DFT results

Task: estimate the r²SCAN+rVV10 result for a 5-layer stack of WSe2 in AbA CaC AcA BaB AbA stacking (sites labeled bottom to top, uppercase for anions and lowercase for cations).
Answer: lattice const. (fixed to the 1L value) 3.303 angstrom

Task: estimate the optB86b-vdW result for a 5-layer MoS2 slab with the stacking sequence AbA-CaC-AcA-CaC-AbA (sites labeled bottom to top, uppercase for anions and lowercase for cations) (remark: not checked against measurements).
Answer: lattice const. (fixed to the 1L value) 3.161 angstrom, per-interface interlayer cohesive energy 25.28 meV Å⁻², Δφ (electrostatic potential in vacuum, above minus below) 0.0 mV and out-of-plane 2D polarisation (positive upwards) 0.000 pC/m

Q: What does DFT (LDA) give for a MoSe2/WSe2/MoSe2 sandwich structure in the AbA/BcB/CbC configuration (bottom/middle/top) (registry given bottom first, anions in caps, strained to a shared lattice constant a) (remark: not checked against measurements)?
A: The lattice parameter is 3.247 angstrom, the Δφ (electrostatic potential in vacuum, above minus below) is -66.8 mV and the out-of-plane 2D polarisation (positive upwards) is -0.591 pC/m.

Q: What does optB86b-vdW give for a 4 ML WS2 film with an AbA-CaC-AbA-BcB stacking pattern (sites labeled bottom to top, uppercase for anions and lowercase for cations) (remark: not checked against measurements)?
A: The lattice const. (fixed to the 1L value) is 3.168 angstrom, the per-interface interlayer cohesive energy is 25.05 meV Å⁻², the Δφ (electrostatic potential in vacuum, above minus below) is -57.8 mV and the out-of-plane 2D polarisation (positive upwards) is -0.512 pC/m.

Task: estimate the optB86b-vdW result for a bilayer of MoSSe (S-Mo-Se from the bottom) on MoSe2 sliding from AbA BaB to AbA CbC stacking (registry given bottom first, anions in caps, strained to a shared lattice constant a) (remark: not checked against measurements).
Answer: lattice parameter 3.257 angstrom, Δ(V_vac,top − V_vac,bottom) -20.4 mV and half the magnitude of the change in 2D out-of-plane polarization on switching 0.090 pC/m

Task: estimate the r²SCAN+rVV10 result for a bilayer of WSSe (S-W-Se from the bottom) on WSSe (Se-W-S from the bottom) sliding from AbA BaB to AbA CbC stacking (sites labeled bottom to top, uppercase for anions and lowercase for cations) (remark: not checked against measurements).
Answer: lattice const. (fixed to the 1L value) 3.237 angstrom, magnitude of the electrostatic potential step across a lone WSSe layer on this lattice 0.716 V, interlayer E_bind for AbA BaB stacking 21.71 meV Å⁻², barrier height ΔE for sliding out of the AbA BaB registry 19.96 meV per unit cell, sliding energy barrier per unit area from AbA BaB stacking 2.200 meV Å⁻² and barrier to interlayer slip out of AbA CbC stacking 7.26 meV per unit cell

Task: estimate the DFT (LDA) result for a 5-layer stack of BN in Ab Ba Ac Cb Bc stacking (sites labeled bottom to top, uppercase for anions and lowercase for cations) (remark: not checked against measurements).
Answer: lattice const. (fixed to the 1L value) 2.489 angstrom, Δφ (electrostatic potential in vacuum, above minus below) 297.7 mV and out-of-plane 2D polarisation (positive upwards) 2.636 pC/m

Task: estimate the optB86b-vdW result for a 5-layer MoSe2 van der Waals homostructure with an AbA/BcB/CaC/AbA/BcB stacking pattern (sites labeled bottom to top, uppercase for anions and lowercase for cations) (remark: not checked against measurements).
Answer: lattice const. (fixed to the 1L value) 3.291 angstrom, per-interface interlayer cohesive energy 24.98 meV Å⁻², Δφ (electrostatic potential in vacuum, above minus below) -209.9 mV and out-of-plane 2D polarisation (positive upwards) -1.858 pC/m

Task: estimate the rev-vdW-DF2 result for parallel-stacked bilayer H-MoTe2 sliding from AbA BcB to AbA CaC (-2% equibiaxial strain, bottom-up stacking notation, uppercase anions) (remark: not checked against measurements).
Answer: in-plane lattice constant held at that of the equally strained single layer 3.452 angstrom, Δ(V_vac,top − V_vac,bottom) 94.0 mV, half the magnitude of the change in 2D out-of-plane polarization on switching 0.416 pC/m, 2D elastic stiffness constant C11 of the monolayer 103.8 N/m and 2D elastic stiffness constant C12 of the monolayer 21.6 N/m

Task: estimate the DFT (LDA) result for a 5-layer stack of GaSe in AbbA BccB CaaC AbbA BccB stacking (sites lettered from the bottom, anions in capitals) (remark: not checked against measurements).
Answer: lattice const. (fixed to the 1L value) 3.706 angstrom, Δφ (electrostatic potential in vacuum, above minus below) -119.5 mV and out-of-plane 2D polarisation (positive upwards) -1.058 pC/m

Q: What does optB86b-vdW give for a parallel bilayer of CdI2-type PbCl2 on InSe sliding from AbbA BcA to AbbA CaB stacking (sites lettered from the bottom, anions in capitals, strained to a common lattice) (remark: not checked against measurements)?
A: The lattice parameter is 4.086 angstrom, the Δ(V_vac,top − V_vac,bottom) is -54.8 mV and the half the magnitude of the change in 2D out-of-plane polarization on switching is 0.243 pC/m.

Q: What does r²SCAN+rVV10 give for a stack of MoS2, MoS2 and WS2 (bottom to top) in AbA CaC BcB stacking (registry given bottom first, anions in caps, strained to a shared lattice constant a) (remark: not checked against measurements)?
A: The lattice parameter is 3.172 angstrom, the in-plane biaxial strain of the MoS2 layer is 0.02 %, the in-plane biaxial strain of the WS2 layer is -0.04 %, the per-interface interlayer cohesive energy is 21.99 meV Å⁻², the Δφ (electrostatic potential in vacuum, above minus below) is 141.4 mV and the out-of-plane 2D polarisation (positive upwards) is 1.252 pC/m.

Task: estimate the optB86b-vdW result for a bilayer of WSSe (S-W-Se from the bottom) on MoSSe (S-Mo-Se from the bottom) sliding from AbA BcB to AbA CaC stacking (registry given bottom first, anions in caps, strained to a shared lattice constant a) (remark: not checked against measurements).
Answer: lattice parameter 3.229 angstrom, Δ(V_vac,top − V_vac,bottom) 111.3 mV and half the magnitude of the change in 2D out-of-plane polarization on switching 0.493 pC/m

Task: estimate the r²SCAN+rVV10 result for a parallel bilayer of HfS2 on H-MoTe2 sliding from AbA BcA to AbA CaB stacking (sites lettered from the bottom, anions in capitals, strained to a common lattice) (remark: not checked against measurements).
Answer: lattice parameter 3.581 angstrom, biaxial strain of the H-MoTe2 layer 1.26 % and in-plane biaxial strain of the HfS2 layer -1.28 %

Task: estimate the r²SCAN+rVV10 result for the In2Se3 monolayer (α-In2Se3 type) (relaxed from a polar start, fourfold metal below and sixfold above) (remark: another form is lower than the polar one).
Answer: lattice parameter 4.031 angstrom

Q: What does r²SCAN+rVV10 give for bilayer PtS2 in antiparallel alignment as it slides from the AbC AcB to the AbC BaC configuration (out-of-plane pressure of 4 GPa, stacking labeled bottom to top, anions in uppercase) (remark: not checked against measurements)?
A: The lattice const. (fixed to the 1L value) is 3.527 angstrom, the Δ(V_vac,top − V_vac,bottom) is -320.4 mV, the half the magnitude of the change in 2D out-of-plane polarization on switching is 1.418 pC/m, the barrier to relative in-plane translation of the layers is 53.94 meV per unit cell, the interlayer slip barrier per unit interface area is 5.006 meV Å⁻² and the peak interlayer shear stress τ_max is 1227 MPa.